First-principles data

1. F3K3NbO3Tl [Aem2, no. 39], interstitial hydrogen atom (H_{i}): the study of a defect in DD-RSH-CAM (on r²SCAN+rVV10's structures) defect's acceptor level by DD-RSH-CAM, above the valence-band top 4.24 eV, defect's deepest level by DD-RSH-CAM, from the nearer band edge 0.74 eV, interstitial hydrogen's donor level below the conduction-band bottom, by DD-RSH-CAM 0.74 eV
2. C8Zr [P6/mmm, no. 191]: r2SCAN volume 10 Å³ per atom
3. Ag5Nb4O12 [C2/m]: r2SCAN (remark: the magnetic order is undecided) net moment 0.0 μB per atom
4. CaN4WZn2 [Pbca, no. 61]: HSE06 calculated least direct gap 3.60 eV, calculated band gap with spin-orbit coupling 3.59 eV